Computed values

We ran r2SCAN+rVV10 on MgSnP in C2/m and found that its volume per atom is 26.1 Å³/atom.